[a mean-field microkinetic model on rev-vdW-DF2 (worse than guessing on published processes)] CoSi2 growth by thermal ALD on silicon-terminated CoSi2(111) from cobalt acetylacetonate, Co(acac)3, then SiHCl3 and finally H2, doses: 10 Pa for 2 s then 100 Pa for 10 s then 100 Pa for 10 s, with 5 s purges, acac: acetylacetonate (remark: this model missed its lab check; growth from the precursor alone may be false; the model has no sink for the precursor's carbon, so any that stays limits growth; no growth of CoSi2; that may be false, as this functional puts deposition too far uphill): net growth per cycle (GPC) of Co at 400 °C = 0.11 atoms/nm², net growth per cycle (GPC) of Si at 400 °C = 0.11 atoms/nm²